Simulation summary

Calculations on perovskite SrTiO3 with 1 Nd for Sr and 1 Al for Ti in 8 formula units (one quasi-random cell, stress-free) with r2SCAN+rVV10 (remark: not checked against measurements) yield an E − 0.875 E(perovskite SrTiO₃) − 0.125 E(perovskite NdAlO₃) of 45.4 meV per formula unit.
Calculations on an ordered monolayer of the carboxylic acid C7HF5O2 (R-COOH → RCOO* + ½ H2, R = pentafluorophenyl) on bare Au(111) (3.92 molecules per nm², 2 per cell) with BEEF-vdW on rev-vdW-DF2 geometries (remark: not checked against measurements; without the herringbone reconstruction) yield a per-molecule reaction energy ΔEr (from the uncoated surface and gaseous reactant, ΔEr < 0 favorable) of 0.11 eV and a substrate workfunction (WF) before SAM deposition of 5.39 eV.
Calculations on the non-polar Pbcn phase of HfO₂ with 9.38% of the cations replaced by Ga and 9.38% by V (stress-free, one quasi-random Hf26Ga3V3O64 cell) with HSE06 on r2SCAN+rVV10 geometries (remark: not checked against measurements) yield a relative energy (polar Pca2_1 phase = 0) of -42.6 meV per formula unit.
Calculations on Pt on Zn's site in wurtzite ZnO (P63mc) (neutral, 2 unpaired electrons, Pt relaxed off the site, 1e20 defects/cm³, averaged over directions) with r2SCAN + T-matrix and Boltzmann transport (remark: this method missed its lab check; leaves out scattering by the defect's spin or reorientation; rough, as an atom is too loosely held to be harmonic) yield a phonon thermal conductivity degradation (T = 300 K) of 52 % and a thermal resistivity increment ΔW (300 K) of 22 m K/kW.
Calculations on the reaction TaH3(cyclo[CCHCHCHCH])(Cp)* → TaH3(Cp)* + cyclo[CCHCHCHCH]* on N-terminated ε-TaN(10-11) with harmonic transition-state theory on r2SCAN+rVV10//rev-vdW-DF2 (remark: the same calculation in rev-vdW-DF2 missed its lab check on barriers; the saddle has no imaginary mode on a rigid slab; the barrier may be too low, as DFT didn't follow the whole path) yield a log₁₀(k_−1/s⁻¹), reverse step, per site with θ = 1 for each reacting adsorbate, T = 300 °C of -1.1.
With harmonic transition-state theory on optB88-vdW//rev-vdW-DF2, we obtain for F transfer to the surface (MoF₆* → MoF₅* + F*) on the Si-terminated (112) slab of tetragonal MoSi₂ with a preadsorbed H layer of 7.3 atoms nm⁻² (1.24 nm² cell) (remark: the same calculation in rev-vdW-DF2 missed its lab check on clean surfaces' barriers; the layer rearranges into a higher form than its reference, and a lower one may exist; a ligand has nearly left the adsorbed molecule; the surface itself rearranges; the saddle is mainly another motion than the bond's breaking; may be too fast, as any rise to the separated fragments isn't counted) a log₁₀ of the forward rate constant kf (s⁻¹) at 200 °C of 8.8, a log₁₀ of the forward rate constant kf (s⁻¹) at 300 °C of 9.4 and a log₁₀ of the forward rate constant kf (s⁻¹) at 400 °C of 9.9.
Calculations on F on O's site next to a vacancy of Be in wurtzite BeO (P63mc) (in its lowest form at each charge) with HSEsol (remark: not checked against measurements) yield a lowest eigenvalue of the elastic dipole tensor in charge state 0 (positive for lattice expansion) of 1.1 eV, an intermediate eigenvalue of the elastic dipole tensor in charge state 0 (positive for lattice expansion) of 4.7 eV and a largest principal value of the elastic dipole tensor in charge state 0 (positive for lattice expansion) of 5.0 eV.
With RPBE//rev-vdW-DF2, we obtain for CH₂NH₂* → CH₂NH* + H* on Al/Cu-terminated θ-CuAl₂(101) (remark: not checked against measurements) a ΔEr (each adsorbed species calculated separately) of 0.03 eV.